DFT results

When an O atom (neighbours Ga at 1.89 Å (which has 4 O), Zn at 2.02 Å (3 O), Ga at 2.04 Å (4 O), Zn at 2.19 Å (4 O); 2.15 Å from the defect) at an O vacancy (charge +1; the missing O was bonded to 1 Ga and 2 Zn; nearest metals Ga at 1.6 Å, Zn at 1.9 Å, Zn at 1.9 Å, Zn at 3.4 Å and Zn at 3.5 Å) in a-GaZnO (Ga:Zn = 1:1) is calculated with LAK on r2SCAN geometries (remark: not checked against measurements; a learned potential made the glass; this form is never the stable one in HSE06), the isotropic hyperfine interaction constant of the ¹⁷O nucleus is -74.9 MHz, the ¹⁷O hyperfine coupling A$_{xx}$ (smallest-magnitude principal value) is -66.5 MHz, the intermediate-magnitude principal value of the ¹⁷O hyperfine tensor is -66.8 MHz and the ¹⁷O hyperfine principal value (largest in magnitude) is -91.3 MHz.
When an O atom (neighbours Ga at 1.79 Å (which has 3 O), Ga at 1.99 Å (5 O), In at 2.14 Å (5 O); 2.1 Å from the defect) at an O vacancy (charge +1; the missing O was bonded to 2 Ga and 1 Zn; nearest metals Zn at 2.0 Å, Ga at 2.3 Å, Ga at 2.4 Å, Ga at 3.0 Å and In at 3.4 Å) in amorphous multicomponent oxide with In, Ga and Zn cations in a mole ratio of 1:3:2 is calculated with DFT-r2SCAN (remark: not checked against measurements; a learned potential made the glass; this form is never the stable one in HSE06), the isotropic hyperfine interaction constant of the ¹⁷O nucleus is -70.0 MHz, the ¹⁷O hyperfine coupling A$_{xx}$ (smallest-magnitude principal value) is -57.0 MHz, the intermediate-magnitude principal value of the ¹⁷O hyperfine tensor is -57.0 MHz and the ¹⁷O hyperfine principal value (largest in magnitude) is -97.0 MHz.
When an O atom (neighbours In at 2.15 Å (which has 4 O), In at 2.17 Å (6 O), In at 2.17 Å (5 O), In at 2.22 Å (5 O); 3.5 Å from the defect) at an O vacancy (charge +1; the missing O was bonded to 2 In and 1 Zn; nearest metals Zn at 2.0 Å, In at 2.0 Å, In at 2.0 Å, In at 3.6 Å and Zn at 3.6 Å) in a-InZnO (In:Zn = 2:1) is calculated with LAK on r2SCAN geometries (remark: not checked against measurements; a learned potential made the glass; the structure isn't a minimum in HSE06; it may ionize in a larger cell; this form is never the stable one in HSE06), the isotropic hyperfine interaction constant of the ¹⁷O nucleus is -41.2 MHz, the ¹⁷O hyperfine coupling A$_{xx}$ (smallest-magnitude principal value) is -32.6 MHz, the intermediate-magnitude principal value of the ¹⁷O hyperfine tensor is -32.9 MHz and the ¹⁷O hyperfine principal value (largest in magnitude) is -58.0 MHz.
We ran HSE06 on r2SCAN geometries on an O atom (neighbours Zn at 2.03 Å (which has 4 O), Zn at 2.03 Å (4 O), In at 2.15 Å (5 O), In at 2.15 Å (4 O); 3.0 Å from the defect) at an O vacancy (charge +1; the missing O was bonded to 3 In and 1 Zn; nearest metals In at 2.3 Å, Zn at 2.5 Å, In at 2.5 Å, In at 2.6 Å and In at 3.0 Å) in amorphous multicomponent oxide with In, Ga and Zn cations in a mole ratio of 1:3:6 (remark: not checked against measurements; a learned potential made the glass; it may ionize in a larger cell; this form is never the stable one in HSE06) and found that its isotropic hyperfine interaction constant of the ¹⁷O nucleus is -155 MHz, its ¹⁷O hyperfine coupling A$_{xx}$ (smallest-magnitude principal value) is -142 MHz, its intermediate-magnitude principal value of the ¹⁷O hyperfine tensor is -143 MHz and its ¹⁷O hyperfine principal value (largest in magnitude) is -179 MHz.
We ran LAK on r2SCAN geometries on an O atom (neighbours Ga at 1.85 Å (which has 4 O), Zn at 2.07 Å (4 O), In at 2.12 Å (4 O), Zn at 2.38 Å (5 O); 2.14 Å from the defect) at an O vacancy (charge +1; the missing O was bonded to 2 In, 1 Ga and 1 Zn; nearest metals In at 2.1 Å, In at 2.2 Å, Ga at 2.4 Å, Zn at 2.5 Å and In at 3.2 Å) in a-InGaZnO$_{4}$ (remark: not checked against measurements; a learned potential made the glass; this form is never the stable one in HSE06) and found that its isotropic hyperfine interaction constant of the ¹⁷O nucleus is -67.1 MHz, its ¹⁷O hyperfine coupling A$_{xx}$ (smallest-magnitude principal value) is -54.7 MHz, its intermediate-magnitude principal value of the ¹⁷O hyperfine tensor is -54.8 MHz and its ¹⁷O hyperfine principal value (largest in magnitude) is -91.8 MHz.
When an O atom (neighbours Ga at 1.87 Å (which has 4 O), Ga at 1.88 Å (4 O), Zn at 2.03 Å (4 O); 2.4 Å from the defect) at interstitial H (charge 0; as H on metal; nearest metals Zn at 1.8 Å, Ga at 2.2 Å, In at 2.5 Å, Ga at 3.2 Å and Ga at 3.4 Å) in amorphous multicomponent oxide with In, Ga and Zn cations in a mole ratio of 2:3:1 is calculated with HSE06 on r2SCAN geometries (remark: a learned potential made the glass; the structure isn't a minimum in HSE06; this form is never the stable one in HSE06), the isotropic hyperfine interaction constant of the ¹⁷O nucleus is -21.9 MHz, the ¹⁷O hyperfine coupling A$_{xx}$ (smallest-magnitude principal value) is -12.7 MHz, the intermediate-magnitude principal value of the ¹⁷O hyperfine tensor is -13.4 MHz and the ¹⁷O hyperfine principal value (largest in magnitude) is -39.5 MHz.
When an O atom (neighbours Ga at 1.87 Å (which has 4 O), Ga at 1.92 Å (4 O), In at 2.32 Å (6 O); 1.72 Å from the defect) at an O vacancy (charge +1; the missing O was bonded to 3 Ga; nearest metals Ga at 1.8 Å, Ga at 2.0 Å, Ga at 2.5 Å, In at 3.4 Å and Ga at 3.9 Å) in a-InGaO (In:Ga = 1:1) is calculated with DFT-r2SCAN (remark: not checked against measurements; a learned potential made the glass; it may ionize in a larger cell; this form is never the stable one in HSE06), the isotropic hyperfine interaction constant of the ¹⁷O nucleus is -95.0 MHz, the ¹⁷O hyperfine coupling A$_{xx}$ (smallest-magnitude principal value) is -87.0 MHz, the intermediate-magnitude principal value of the ¹⁷O hyperfine tensor is -88.0 MHz and the ¹⁷O hyperfine principal value (largest in magnitude) is -112 MHz.
We ran LAK on r2SCAN geometries on an O atom (neighbours Zn at 1.98 Å (which has 5 O), In at 2.19 Å (4 O), In at 2.23 Å (6 O), In at 2.29 Å (5 O); 3.08 Å from the defect) at an O vacancy (charge +1; the missing O was bonded to 2 In and 2 Zn; nearest metals Zn at 2.0 Å, In at 2.0 Å, In at 2.1 Å, Zn at 2.2 Å and Zn at 3.1 Å) in amorphous In-Ga-Zn oxide (In:Ga:Zn = 5:1:6) (remark: not checked against measurements; a learned potential made the glass; it may ionize in a larger cell; this form is never the stable one in HSE06) and found that its isotropic hyperfine interaction constant of the ¹⁷O nucleus is -62.3 MHz, its ¹⁷O hyperfine coupling A$_{xx}$ (smallest-magnitude principal value) is -50.2 MHz, its intermediate-magnitude principal value of the ¹⁷O hyperfine tensor is -50.4 MHz and its ¹⁷O hyperfine principal value (largest in magnitude) is -86.3 MHz.
We ran LAK on r2SCAN geometries on an O atom (neighbours Zn at 1.89 Å (which has 3 O), Ga at 1.93 Å (4 O), Zn at 2.02 Å (4 O), Zn at 2.31 Å (5 O); 2.36 Å from the defect) at an O vacancy (charge +1; the missing O was bonded to 1 Ga and 2 Zn; nearest metals Ga at 1.8 Å, Zn at 2.1 Å, Zn at 2.3 Å, Zn at 3.2 Å and Ga at 3.4 Å) in a-GaZnO (Ga:Zn = 1:2) (remark: not checked against measurements; a learned potential made the glass; it may ionize in a larger cell; this form is never the stable one in HSE06) and found that its isotropic hyperfine interaction constant of the ¹⁷O nucleus is -113 MHz, its ¹⁷O hyperfine coupling A$_{xx}$ (smallest-magnitude principal value) is -102 MHz, its intermediate-magnitude principal value of the ¹⁷O hyperfine tensor is -103 MHz and its ¹⁷O hyperfine principal value (largest in magnitude) is -134 MHz.
We ran HSE06 on r2SCAN geometries on an O atom (neighbours Zn at 1.96 Å (which has 4 O), Zn at 1.99 Å (5 O), Zn at 2.00 Å (4 O), In at 2.34 Å (6 O); 3.44 Å from the defect) at an O vacancy (charge +1; the missing O was bonded to 2 In and 2 Zn; nearest metals Zn at 1.8 Å, Zn at 2.3 Å, In at 2.4 Å, In at 2.6 Å and Zn at 2.8 Å) in a-InZnO (In:Zn = 1:3) (remark: not checked against measurements; a learned potential made the glass; it may ionize in a larger cell; this form is never the stable one in HSE06) and found that its isotropic hyperfine interaction constant of the ¹⁷O nucleus is -48.0 MHz, its ¹⁷O hyperfine coupling A$_{xx}$ (smallest-magnitude principal value) is -39.7 MHz, its intermediate-magnitude principal value of the ¹⁷O hyperfine tensor is -39.9 MHz and its ¹⁷O hyperfine principal value (largest in magnitude) is -64.3 MHz.
When an O atom (neighbours Zn at 1.95 Å (which has 4 O), In at 2.04 Å (5 O), In at 2.05 Å (4 O); 5.42 Å from the defect) at an O vacancy holding one H (charge 0; as H on metal; the missing O was bonded to 1 In and 2 Zn; nearest metals Zn at 1.8 Å, Zn at 2.0 Å, In at 2.1 Å, In at 3.2 Å and Zn at 3.3 Å) in a-InZnO (In:Zn = 1:2) is calculated with HSE06 on r2SCAN geometries (remark: not checked against measurements; a learned potential made the glass; it may ionize in a larger cell; this form is never the stable one in HSE06), the isotropic hyperfine interaction constant of the ¹⁷O nucleus is -72.6 MHz, the ¹⁷O hyperfine coupling A$_{xx}$ (smallest-magnitude principal value) is -61.7 MHz, the intermediate-magnitude principal value of the ¹⁷O hyperfine tensor is -62.0 MHz and the ¹⁷O hyperfine principal value (largest in magnitude) is -94.2 MHz.
We ran DFT-r2SCAN on an O atom (neighbours Ga at 1.80 Å (which has 3 O), In at 2.13 Å (6 O), In at 2.61 Å (6 O); 3.09 Å from the defect) at an O vacancy (charge +1; the missing O was bonded to 2 In and 2 Ga; nearest metals Ga at 1.8 Å, Ga at 1.9 Å, In at 2.2 Å, In at 2.4 Å and Ga at 3.5 Å) in amorphous multicomponent oxide with In, Ga and Zn cations in a mole ratio of 3:2:1 (remark: not checked against measurements; a learned potential made the glass; this form is never the stable one in HSE06) and found that its isotropic hyperfine interaction constant of the ¹⁷O nucleus is -48.2 MHz, its ¹⁷O hyperfine coupling A$_{xx}$ (smallest-magnitude principal value) is -34.4 MHz, its intermediate-magnitude principal value of the ¹⁷O hyperfine tensor is -34.7 MHz and its ¹⁷O hyperfine principal value (largest in magnitude) is -75.6 MHz.
We ran DFT-r2SCAN on an O atom (neighbours Zn at 1.97 Å (which has 4 O), In at 2.15 Å (5 O), In at 2.19 Å (5 O), In at 2.34 Å (6 O); 2.63 Å from the defect) at an O vacancy holding two H (charge +1; as two H on metals; the missing O was bonded to 4 In and 1 Zn; nearest metals Zn at 1.9 Å, In at 2.4 Å, In at 2.6 Å, In at 2.8 Å and In at 2.8 Å) in a-InZnO (In:Zn = 5:1) (remark: a learned potential made the glass; the structure isn't a minimum in HSE06; this form is never the stable one in HSE06) and found that its isotropic hyperfine interaction constant of the ¹⁷O nucleus is -16.3 MHz, its ¹⁷O hyperfine coupling A$_{xx}$ (smallest-magnitude principal value) is -5.5 MHz, its intermediate-magnitude principal value of the ¹⁷O hyperfine tensor is -5.6 MHz and its ¹⁷O hyperfine principal value (largest in magnitude) is -37.9 MHz.
We ran HSE06 on r2SCAN geometries on an O atom (neighbours Ga at 1.89 Å (which has 5 O), In at 2.07 Å (5 O), In at 2.19 Å (5 O); 2.36 Å from the defect) at an O vacancy (charge +1; the missing O was bonded to 1 In and 2 Ga; nearest metals Ga at 1.8 Å, Ga at 1.9 Å, In at 2.0 Å, Ga at 3.0 Å and Ga at 3.3 Å) in a-InGaO (In:Ga = 1:2) (remark: not checked against measurements; a learned potential made the glass; this form is never the stable one in HSE06) and found that its isotropic hyperfine interaction constant of the ¹⁷O nucleus is -89.0 MHz, its ¹⁷O hyperfine coupling A$_{xx}$ (smallest-magnitude principal value) is -76.0 MHz, its intermediate-magnitude principal value of the ¹⁷O hyperfine tensor is -78.0 MHz and its ¹⁷O hyperfine principal value (largest in magnitude) is -113 MHz.
When an O atom (neighbours Ga at 1.86 Å (which has 4 O), Ga at 1.88 Å (3 O), Zn at 2.12 Å (4 O), Ga at 2.19 Å (5 O); 3.27 Å from the defect) at an O vacancy (charge +1; the missing O was bonded to 1 In and 3 Ga; nearest metals Ga at 1.8 Å, Ga at 2.1 Å, Ga at 2.5 Å, In at 2.5 Å and Ga at 3.2 Å) in amorphous multicomponent oxide with In, Ga and Zn cations in a mole ratio of 1:4:1 is calculated with HSE06 on r2SCAN geometries (remark: not checked against measurements; a learned potential made the glass; this form is never the stable one in HSE06), the isotropic hyperfine interaction constant of the ¹⁷O nucleus is -34.0 MHz, the ¹⁷O hyperfine coupling A$_{xx}$ (smallest-magnitude principal value) is -25.2 MHz, the intermediate-magnitude principal value of the ¹⁷O hyperfine tensor is -25.5 MHz and the ¹⁷O hyperfine principal value (largest in magnitude) is -51.4 MHz.
When an O atom (neighbours Ga at 1.86 Å (which has 3 O), Zn at 2.02 Å (4 O), Zn at 2.07 Å (4 O), Zn at 2.10 Å (4 O); 2.69 Å from the defect) at an O vacancy (charge +1; the missing O was bonded to 2 Ga and 1 Zn; nearest metals Ga at 1.8 Å, Ga at 2.0 Å, Zn at 2.6 Å, Zn at 3.0 Å and Zn at 3.4 Å) in a-GaZnO (Ga:Zn = 1:5) is calculated with DFT-r2SCAN (remark: not checked against measurements; a learned potential made the glass; this form is never the stable one in HSE06), the isotropic hyperfine interaction constant of the ¹⁷O nucleus is -32.1 MHz, the ¹⁷O hyperfine coupling A$_{xx}$ (smallest-magnitude principal value) is -22.4 MHz, the intermediate-magnitude principal value of the ¹⁷O hyperfine tensor is -22.4 MHz and the ¹⁷O hyperfine principal value (largest in magnitude) is -51.3 MHz.
We ran LAK on r2SCAN geometries on an O atom (neighbours Ga at 1.97 Å (which has 5 O), Zn at 1.98 Å (4 O), Zn at 2.10 Å (5 O), In at 2.15 Å (4 O); 3.22 Å from the defect) at an O vacancy holding one H (charge 0; as H on metal; the missing O was bonded to 3 In; nearest metals In at 1.9 Å, In at 2.1 Å, In at 2.5 Å, Zn at 2.6 Å and In at 3.6 Å) in amorphous multicomponent oxide with In, Ga and Zn cations in a mole ratio of 3:1:1 (remark: not checked against measurements; a learned potential made the glass; this form is never the stable one in HSE06) and found that its isotropic hyperfine interaction constant of the ¹⁷O nucleus is -37.4 MHz, its ¹⁷O hyperfine coupling A$_{xx}$ (smallest-magnitude principal value) is -22.4 MHz, its intermediate-magnitude principal value of the ¹⁷O hyperfine tensor is -22.6 MHz and its ¹⁷O hyperfine principal value (largest in magnitude) is -67.2 MHz.
We ran HSE06 on r2SCAN geometries on an O atom (neighbours Ga at 1.85 Å (which has 3 O), Zn at 2.00 Å (4 O), Zn at 2.12 Å (5 O), In at 2.26 Å (6 O); 3.03 Å from the defect) at an O vacancy (charge +1; the missing O was bonded to 2 In, 1 Ga and 1 Zn; nearest metals Ga at 1.9 Å, In at 2.1 Å, Zn at 2.5 Å, In at 2.7 Å and Ga at 3.0 Å) in amorphous multicomponent oxide with In, Ga and Zn cations in a mole ratio of 1:1:2 (remark: not checked against measurements; a learned potential made the glass; this form is never the stable one in HSE06) and found that its isotropic hyperfine interaction constant of the ¹⁷O nucleus is -39.3 MHz, its ¹⁷O hyperfine coupling A$_{xx}$ (smallest-magnitude principal value) is -30.9 MHz, its intermediate-magnitude principal value of the ¹⁷O hyperfine tensor is -31.2 MHz and its ¹⁷O hyperfine principal value (largest in magnitude) is -55.7 MHz.
We ran DFT-r2SCAN on an O atom (neighbours Ga at 1.84 Å (which has 3 O), Zn at 2.03 Å (4 O), Zn at 2.11 Å (4 O), In at 2.32 Å (5 O); 2.86 Å from the defect) at an O vacancy (charge +1; the missing O was bonded to 2 In, 1 Ga and 1 Zn; nearest metals Ga at 2.1 Å, In at 2.2 Å, In at 2.5 Å, Zn at 2.5 Å and In at 3.5 Å) in amorphous multicomponent oxide with In, Ga and Zn cations in a mole ratio of 5:1:3 (remark: not checked against measurements; a learned potential made the glass; the structure isn't a minimum in HSE06; it may ionize in a larger cell; this form is never the stable one in HSE06) and found that its isotropic hyperfine interaction constant of the ¹⁷O nucleus is -64.9 MHz, its ¹⁷O hyperfine coupling A$_{xx}$ (smallest-magnitude principal value) is -54.6 MHz, its intermediate-magnitude principal value of the ¹⁷O hyperfine tensor is -55.0 MHz and its ¹⁷O hyperfine principal value (largest in magnitude) is -85.2 MHz.
We ran DFT-r2SCAN on an O atom (neighbours Zn at 2.02 Å (which has 4 O), In at 2.21 Å (5 O), In at 2.21 Å (4 O), In at 2.23 Å (6 O); 3.27 Å from the defect) at an O vacancy (charge +1; the missing O was bonded to 2 In and 2 Zn; nearest metals Zn at 2.0 Å, In at 2.0 Å, In at 2.4 Å, Zn at 2.8 Å and In at 3.4 Å) in amorphous In-Ga-Zn oxide (In:Ga:Zn = 2:1:3) (remark: not checked against measurements; a learned potential made the glass; it may ionize in a larger cell; this form is never the stable one in HSE06) and found that its isotropic hyperfine interaction constant of the ¹⁷O nucleus is -101 MHz, its ¹⁷O hyperfine coupling A$_{xx}$ (smallest-magnitude principal value) is -91.0 MHz, its intermediate-magnitude principal value of the ¹⁷O hyperfine tensor is -91.0 MHz and its ¹⁷O hyperfine principal value (largest in magnitude) is -121 MHz.
When an O atom (neighbours Ga at 1.94 Å (which has 5 O), Zn at 2.05 Å (4 O), Zn at 2.15 Å (4 O), In at 2.34 Å (6 O); 2.47 Å from the defect) at interstitial H (charge 0; as H on metal; nearest metals Zn at 1.7 Å, Ga at 2.5 Å, Ga at 2.8 Å, Ga at 2.9 Å and In at 2.9 Å) in amorphous multicomponent oxide with In, Ga and Zn cations in a mole ratio of 1:2:1 is calculated with LAK on r2SCAN geometries (remark: a learned potential made the glass; this form is never the stable one in HSE06), the isotropic hyperfine interaction constant of the ¹⁷O nucleus is -35.1 MHz, the ¹⁷O hyperfine coupling A$_{xx}$ (smallest-magnitude principal value) is -15.9 MHz, the intermediate-magnitude principal value of the ¹⁷O hyperfine tensor is -16.1 MHz and the ¹⁷O hyperfine principal value (largest in magnitude) is -73.2 MHz.
We ran DFT-r2SCAN on an O atom (neighbours Ga at 1.85 Å (which has 4 O), Ga at 1.92 Å (3 O), Ga at 1.92 Å (5 O); 3.23 Å from the defect) at an O vacancy (charge +1; the missing O was bonded to 2 Ga; nearest metals Ga at 1.7 Å, Ga at 1.9 Å, Ga at 3.0 Å, Ga at 3.5 Å and Ga at 3.6 Å) in a-Ga$_{2}$O$_{3}$ (remark: not checked against measurements; a learned potential made the glass; this form is never the stable one in HSE06) and found that its isotropic hyperfine interaction constant of the ¹⁷O nucleus is -66.3 MHz, its ¹⁷O hyperfine coupling A$_{xx}$ (smallest-magnitude principal value) is -54.4 MHz, its intermediate-magnitude principal value of the ¹⁷O hyperfine tensor is -54.9 MHz and its ¹⁷O hyperfine principal value (largest in magnitude) is -89.6 MHz.
When an O atom (neighbours Ga at 1.90 Å (which has 3 O), In at 2.10 Å (4 O), In at 2.20 Å (6 O), Zn at 2.24 Å (4 O); 2.75 Å from the defect) at an O vacancy (charge +1; the missing O was bonded to 1 In, 1 Ga and 1 Zn; nearest metals Ga at 1.7 Å, In at 2.1 Å, Zn at 2.4 Å, In at 3.5 Å and In at 3.5 Å) in amorphous multicomponent oxide with In, Ga and Zn cations in a mole ratio of 1:1:4 is calculated with DFT-r2SCAN (remark: not checked against measurements; a learned potential made the glass; it may ionize in a larger cell; this form is never the stable one in HSE06), the isotropic hyperfine interaction constant of the ¹⁷O nucleus is -53.7 MHz, the ¹⁷O hyperfine coupling A$_{xx}$ (smallest-magnitude principal value) is -46.0 MHz, the intermediate-magnitude principal value of the ¹⁷O hyperfine tensor is -46.3 MHz and the ¹⁷O hyperfine principal value (largest in magnitude) is -68.8 MHz.
We ran HSE06 on r2SCAN geometries on an O atom (neighbours Ga at 1.85 Å (which has 4 O), Ga at 1.90 Å (3 O), Ga at 1.96 Å (5 O); 3.2 Å from the defect) at an O vacancy holding one H (charge 0; as H on metal; the missing O was bonded to 1 In and 3 Ga; nearest metals Ga at 1.9 Å, Ga at 2.1 Å, In at 2.3 Å, Ga at 2.3 Å and In at 3.5 Å) in a-InGaO (In:Ga = 1:5) (remark: not checked against measurements; a learned potential made the glass; it may ionize in a larger cell; this form is never the stable one in HSE06) and found that its isotropic hyperfine interaction constant of the ¹⁷O nucleus is -113 MHz, its ¹⁷O hyperfine coupling A$_{xx}$ (smallest-magnitude principal value) is -104 MHz, its intermediate-magnitude principal value of the ¹⁷O hyperfine tensor is -104 MHz and its ¹⁷O hyperfine principal value (largest in magnitude) is -130 MHz.